Computed values

r²SCAN+rVV10 gives a Cl atom (bonded to Si, and to Ta of the surface) of intact adsorbed SiMe3Cl on distorted form of the adsorbate-free c-TaN(100) surface (surface coverage 0.65 nm⁻²) (remark: the thin slab distorts; the surface is metastable, as it has a lower form; at best metastable, as a reacted form is lower) a bond length Cl-Si of 2.13 Å, a bond length Cl-Ta (to the surface) of 2.73 Å and a height above the adsorbate-free surface's top heavy atom of 2.1 Å.